Simulation summary

Cd2Zn2Te3Se in C2 by r²SCAN + spin-orbit coupling -> undoped electrical conductivity over relaxation time at 600 K 4.5e-05 ×10¹⁸ per Ω m s, undoped electrical conductivity over relaxation time at 900 K 0.0035 ×10¹⁸ per Ω m s